{"formula": "gaseous HfCp2Br2", "case": "name: dibromobis(cyclopentadienyl)hafnium", "xc": "binary-encounter-Bethe (BEB) theory on G0W0 levels//ωB97X-D3(BJ)", "remark": "not checked against measurements", "total electron-impact ionization cross section at 70 eV [Å²]": 37.2, "total electron-impact ionization cross section at 100 eV [Å²]": 35.5, "total electron-impact ionization cross section at 200 eV [Å²]": 27.4, "total electron-impact ionization cross section at 500 eV [Å²]": 15.7, "total electron-impact ionization cross section at 1000 eV [Å²]": 9.45}